First-principles data

[RPBE] Sc6In2O in Fm-3m, (100) surface: RPBE adsorption energy of N = -3.86 eV
[RPBE] RuIr4 (121) surface in I4/m, tetragonal: RPBE adsorption energy of N = -0.17 eV